## ZrMn3Pd12 in P4/mmm
SevenNet-0 (machine-learned potential) results
compression modulus: 122 GPa

## Ti2Ni2Au in P4/mbm
EAM (force field) results
compression modulus: 120 GPa

## Mg5Ru4In in P4/mmm
DFT-PBEsol results
compression modulus: 90 GPa

## K2GeI4 in I4/mmm
DFT-r2SCAN results
compression modulus: 15 GPa

## Ca2CdO3 in C2/c
SevenNet-l3i5 (machine-learned potential) results
compression modulus: 108 GPa

## TiCrIr6 in P-6m2
DFT-PBEsol results
compression modulus: 345 GPa

## Sc6Ga2N in Fm-3m
DFT-HSE06 results
compression modulus: 86 GPa

## VWFe4 in F-43m
DFT-PBEsol results
compression modulus: 265 GPa